{"formula": "SiO2 (amorphous, OH coverage 4.1 nm⁻²)", "case": "reaction O-H* + O-B(OEt)2* → (O)2B(OEt)* + EtOH (later ligand exchange; following O-H* + B(OEt)3 → O-B(OEt)2* + EtOH; the grafted B is bonded to one O of the surface), in-plane supercell area of 1.45 nm²", "xc": "r²SCAN+rVV10", "remark": "one patch of a glass that a learned potential made; charges from the smooth valence density", "effective Bader charge at the TS geometry of the B atom taking part in the reaction [e]": 2.41}